First-principles data

At the r2SCAN+rVV10 with independent particles and G0W0's gap, at 589 nm level, ordered Mg0.2Zn0.8Te (space group P3m1, no. 156) shows a refractive-index anisotropy Δn at 589 nm (when below the direct energy gap) of 0.004 and an index of refraction at λ = 589 nm (if hν is below the direct bandgap) of 2.74. According to r2SCAN with independent particles and HSE06's gap, at 589 nm, orthorhombic CaTiO3 (space group Pnma) has a refractive-index anisotropy Δn at 589 nm (when below the direct energy gap) of 0.006 and an index of refraction at λ = 589 nm (if hν is below the direct bandgap) of 2.32. According to r2SCAN+rVV10 with independent particles and HSE06's gap, at 589 nm, CuAlGeSe4 (space group I-4, no. 82) has a refractive-index anisotropy Δn at 589 nm (when below the direct energy gap) of 0.187 and an index of refraction at λ = 589 nm (if hν is below the direct bandgap) of 3.28. At the r2SCAN with independent particles and HSE06's gap, at 589 nm level, orthorhombic CaHfO3 shows a refractive-index anisotropy Δn at 589 nm (when below the direct energy gap) of 0.016 and an index of refraction at λ = 589 nm (if hν is below the direct bandgap) of 1.99. According to r2SCAN with independent particles and HSE06's gap, at 589 nm, Zn2GaO2N (space group Cmc2_1, no. 36) has a refractive-index anisotropy Δn at 589 nm (when below the direct energy gap) of 0.028 and an index of refraction at λ = 589 nm (if hν is below the direct bandgap) of 2.13. According to r2SCAN with independent particles and HSE06's gap, at 589 nm, Mg3ReH7 (space group P63/mmc) has a refractive-index anisotropy Δn at 589 nm (when below the direct energy gap) of 0.048 and an index of refraction at λ = 589 nm (if hν is below the direct bandgap) of 2.23. According to r2SCAN+U with independent particles and r2SCAN+U's gap, at 589 nm, monoclinic NiWO4 has a refractive-index anisotropy Δn at 589 nm (when below the direct energy gap) of 0.167 and an index of refraction at λ = 589 nm (if hν is below the direct bandgap) of 2.52. At the r2SCAN with independent particles and HSE06's gap, at 589 nm level, 3R-MoS2 (space group R3m) shows a refractive-index anisotropy Δn at 589 nm (when below the direct energy gap) of 2.007 and an index of refraction at λ = 589 nm (if hν is below the direct bandgap) of 4.58. At the r2SCAN+U with independent particles and r2SCAN+U's gap, at 589 nm level, murdochite-type Ni6MnO8 (space group Fm-3m) shows a refractive-index anisotropy Δn at 589 nm (when below the direct energy gap) of 0.017 and an index of refraction at λ = 589 nm (if hν is below the direct bandgap) of 2.51. According to r2SCAN with independent particles and HSE06's gap, at 589 nm, NaInS2 (space group R-3m, no. 166) has a refractive-index anisotropy Δn at 589 nm (when below the direct energy gap) of 0.112 and an index of refraction at λ = 589 nm (if hν is below the direct bandgap) of 2.44. At the r2SCAN+U with independent particles and r2SCAN+U's gap, at 589 nm level, Gd2W3O12 (space group Pbcn, no. 60) shows a refractive-index anisotropy Δn at 589 nm (when below the direct energy gap) of 0.007 and an index of refraction at λ = 589 nm (if hν is below the direct bandgap) of 1.80. According to r2SCAN with independent particles and HSE06's gap, at 589 nm, ilmenite-type ZnMnO3 has a refractive-index anisotropy Δn at 589 nm (when below the direct energy gap) of 0.110 and an index of refraction at λ = 589 nm (if hν is below the direct bandgap) of 2.57. At the r2SCAN+U with independent particles and r2SCAN+U's gap, at 589 nm level, Rb4V2O7 (space group C2/m, no. 12) shows a refractive-index anisotropy Δn at 589 nm (when below the direct energy gap) of 0.120 and an index of refraction at λ = 589 nm (if hν is below the direct bandgap) of 1.89. At the r2SCAN with independent particles and HSE06's gap, at 589 nm level, chalcopyrite-type CuPN2 shows a refractive-index anisotropy Δn at 589 nm (when below the direct energy gap) of 0.024 and an index of refraction at λ = 589 nm (if hν is below the direct bandgap) of 2.36. According to r2SCAN with independent particles and HSE06's gap, at 589 nm, wurtzite-derived ZnTiN2 has a refractive-index anisotropy Δn at 589 nm (when below the direct energy gap) of 0.071 and an index of refraction at λ = 589 nm (if hν is below the direct bandgap) of 2.69. At the r2SCAN+rVV10 with independent particles and HSE06's gap, at 589 nm level, orthorhombic LaInO3 (space group Pnma, no. 62) shows a refractive-index anisotropy Δn at 589 nm (when below the direct energy gap) of 0.032 and an index of refraction at λ = 589 nm (if hν is below the direct bandgap) of 2.09. At the r2SCAN+rVV10 with independent particles and HSE06's gap, at 589 nm level, Li2BeSiS4 (space group I-4, no. 82) shows a refractive-index anisotropy Δn at 589 nm (when below the direct energy gap) of 0.011 and an index of refraction at λ = 589 nm (if hν is below the direct bandgap) of 2.19. At the r2SCAN with independent particles and HSE06's gap, at 589 nm level, YAlCO (space group P6_3mc, no. 186) shows a refractive-index anisotropy Δn at 589 nm (when below the direct energy gap) of 0.287 and an index of refraction at λ = 589 nm (if hν is below the direct bandgap) of 2.68. At the r2SCAN with independent particles and HSE06's gap, at 589 nm level, CaZr(BO3)2 (space group R-3, no. 148) shows a refractive-index anisotropy Δn at 589 nm (when below the direct energy gap) of 0.072 and an index of refraction at λ = 589 nm (if hν is below the direct bandgap) of 1.79. At the r2SCAN with independent particles and HSE06's gap, at 589 nm level, Ti3SnO8 (space group P2, no. 3) shows a refractive-index anisotropy Δn at 589 nm (when below the direct energy gap) of 0.145 and an index of refraction at λ = 589 nm (if hν is below the direct bandgap) of 2.36. At the r2SCAN with independent particles and HSE06's gap, at 589 nm level, Ba2WO5 (space group Pnma, no. 62) shows a refractive-index anisotropy Δn at 589 nm (when below the direct energy gap) of 0.040 and an index of refraction at λ = 589 nm (if hν is below the direct bandgap) of 2.11. At the r2SCAN with independent particles and HSE06's gap, at 589 nm level, Mg2RuH6 (space group Fm-3m) shows a refractive-index anisotropy Δn at 589 nm (when below the direct energy gap) of 0.000 and an index of refraction at λ = 589 nm (if hν is below the direct bandgap) of 2.23.